Calculated properties

At the binary-encounter-Bethe (BEB) theory on Hartree-Fock orbitals with an ωB97M-V threshold level, gaseous Al(AsH3) (name: (arsine)aluminium) (remark: this method missed its lab check) shows a peak electron-impact TICS of 11.0 Å².
According to GGA-PBEsol, interstitial C at the coincidence heterointerface joining Al-terminated θ-phase CuAl$_{2}$(001) to N-terminated WC-structured TaN(0001) (1 solute per 1.08 nm², 3:15 surface unit cell match, twist angle 15°, TaN strain 0.1% and -3.7%) (remark: not checked against measurements; an idealized interface, with no sites tried inside the TaN) has an energy of the solute at its most stable segregation site minus that at an interstitial site in bulk CuAl$_{2}$ of -0.48 eV.
According to RPBE//r2SCAN+rVV10, the etch step *TaBr + *Br → TaBr2(g) (the Ta is an adatom, and takes Br from the terrace) on Ta(110) with a terrace Br coverage of 0.8 nm⁻² (cell area 1.23 nm²) (remark: not checked against measurements; its electronic state is in doubt) has a barrier height of 0.54 eV and an E$_{a}$,rev (from the adsorbed products) of 0.27 eV.
According to transition-state theory on RPBE with PBEsol's prefactor, an isolated Ti adatom at the A step of stepped Hf(0001) (square microfacet) (remark: the same calculation in r2SCAN+rVV10 missed its lab check on barriers; the slab's magnetism may be an artefact; the prefactor is assumed, and may be tenfold off) has a step-edge exchange rate per path for adatom descent at 25 °C of 0.18 s⁻¹, a step-edge exchange rate per path for adatom descent at 100 °C of 74 s⁻¹, a step-edge exchange rate per path for adatom descent at 250 °C of 71000 s⁻¹ and a step-edge exchange rate per path for adatom descent at 400 °C of 3.2e+06 s⁻¹.
At the RPBE//rev-vdW-DF2 level, the reaction Ru(cymene)(chd)* → Ru(cyclo[CH2CHCHCHCHCH])(cymene)* + H* on Ru(10-15) precovered with 5.9 O per nm² (1.69 nm² cell, chd: 1,3-cyclohexadiene, cymene: p-cymene) (remark: the barrier may be far too high, as the path may not begin at the reactant's lowest pose; the layer rearranges into a higher form than its reference, and a lower one may exist; the search may have missed a lower arrangement of the layer) shows a transition-state energy relative to the gas-phase reactant of 1.30 eV.
At the HSE06 on r2SCAN geometries level, a single interstitial Ir atom in a-GeS$_{2}$ (total charge -1, E$_{F}$ halfway between the band edges, sample mean over cells with the metal at each cell's lowest-energy site) (remark: not checked against measurements; a learned potential made the glass; the guest binds to a flaw of the glass in some cells) shows a solution energy relative to a free Ir atom of -6.83 eV.
At the DD-r2SCAN level, La substituting for Al (LaAl) in alpha-alumina [R$\bar{3}$c, #167] (ground-state configuration in each charge state) (remark: not checked against measurements) shows a minimum principal component of the elastic dipole tensor for q = 0 (positive = expansive) of 19.5 eV, a median of the three elastic dipole tensor eigenvalues for the defect with charge 0 (positive when the crystal tends to expand) of 37.6 eV and a largest eigenvalue of the defect force-dipole tensor at charge 0 (positive when the defect expands the lattice) of 37.6 eV.
At the r2SCAN+rVV10 level, an N atom (bonded to H, C and Si) of intact adsorbed SiH2(NHtBu)2 on pristine (001) facet of C54-type TiSi$_{2}$ (at a coverage of 0.64/nm²) (remark: the thin slab distorts; the surface is metastable, as it has a lower form; at best metastable, as a reacted form is lower) shows a N–H bond length of 1.01 Å, a N–C bond length of 1.47 Å, a N–Si bond length of 1.74 Å and a height h above the top non-H atom of the adsorbate-free slab of 3.2 Å.